First-principles data

low-density a-InGaZnO4 (ρ = 4.75 g/cm³), O atom (bonded to 1 In, 1 Ga and 1 Zn; 3.61 Å from the defect) at an O vacancy holding two H (charge 0; as two H on metals; the missing O was bonded to 1 Ga and 2 Zn; nearest metals Ga at 1.8 Å, Zn at 2.0 Å, Zn at 2.8 Å, In at 2.9 Å and Ga at 3.7 Å)
functional: r2SCAN meta-GGA
remark: such values missed their lab check; a learned potential made the glass
¹⁷O quadrupole coupling constant (C_Q): 4.30 MHz
electric field gradient asymmetry parameter: 0.62

(101) surface of α-cristobalite SiO2 with 4.9 Q³ silanols/nm², band of the Si-O stretch of OH bonded to Si (mixed with the bend of OH bonded to Si; motion of the slab's own bonds; the lower in wavenumber of 2 such; 7 modes per cell), lateral cell size 1.6 nm²
functional: rev-vdW-DF2
mean length of the bonds involved in the stretch: 1.644 Å

*CHF2 → *CF2 + *H over Rh(111)
functional: harmonic transition-state theory on optB88-vdW//rev-vdW-DF2
remark: the same calculation in rev-vdW-DF2 missed its lab check on barriers
log10(k_1/s⁻¹), forward step, T = 200 °C: 8.3
log10(k_1/s⁻¹), forward step, T = 300 °C: 8.9
log10(k_1/s⁻¹), forward step, T = 400 °C: 9.4
log10 of the reverse reaction rate per site in s⁻¹ at unit coverages and 300 °C: 6.1

clean ruthenium (0001) surface, reaction HfCl4 → HfCl3* + Cl* at a full inhibitor layer of diethyl disulfide (bound by Et2S2 → 2 C2H5S*; 2.5 per nm²), less one molecule per cell,, lateral cell area: 1.57 nm²
functional: optB88-vdW//r2SCAN+rVV10
remark: not checked against measurements; from a constrained structure, not a true saddle; the inhibitors move aside, over an unknown barrier
apparent activation energy relative to the separated reactants: -2.46 eV
activation energy E_a referenced to the adsorbed state: 0.25 eV
shift of the transition-state energy by the inhibitor, inhibited less uninhibited surface, each at its best site: -0.22 eV

Si(110), with one H on each top Si atom, etch step (*Si)(*SiH)2SiCl + HCl(g) → (*SiH)2SiCl2 + *SiH (HCl breaking the Si-Si back bond), 1.25 nm² cell
functional: RPBE//r2SCAN+rVV10
remark: r2SCAN+rVV10 missed its lab check on barriers
forward barrier from the adsorbed state: 2.44 eV
E_TS (relative to separated reactants): 2.44 eV
backward barrier: 2.54 eV

isolated slab with 5 metal-atom layers built from bulk P21/c HfO2 in the (-111) orientation, with 6 adsorbed H2O per face in a 44 Å² surface unit cell
functional: r2SCAN+rVV10
remark: not checked against measurements
effective coordination number (ECoN) of cation layer 1, counted from the surface (average of the two surfaces): 6.7
effective coordination number (ECoN) of cation layer 2, counted from the surface (average of the two surfaces): 6.8
effective coordination number (ECoN) of cation layer 3, counted from the surface (average of the two surfaces): 6.8

beta-Si3N4 (P63/m), O on N's site next to O on N's site, charge 0, on the N site with 3 Si at 1.73 to 1.74 Å, atom: Si with 1 O at 1.61 Å, 2 N at 1.73 to 1.74 Å and 1 Si at 2.27 Å, 1.6 Å from the defect
functional: HSE06 ΔSCF on r2SCAN geometries
remark: such values missed their lab check; the frozen core may make Si's shifts 10 to 20% too large
Si 2p core-electron binding energy shift (ΔCEBE) relative to the pristine lattice: -0.62 eV

antipolar Pbca-HfO2 with 6.25% of the host cations replaced by calcium and 3.12% of the oxygen sites left vacant to compensate, relaxed lattice parameters and positions (zero stress), one Hf30Ca2O62 SQS, no configurational averaging
functional: DFT (PBEsol)
remark: not checked against measurements
relative energy with respect to the ferroelectric Pca2_1 phase: -17.3 meV per formula unit